Simulation summary

monoclinic Zn3PoBr4 (space group Cm, #8) by HSE06 => computed VBM–CBM gap 1.72 eV
Li2CeI6 (space group P-31m) by r²SCAN+rVV10 => computed VBM–CBM gap 0.95 eV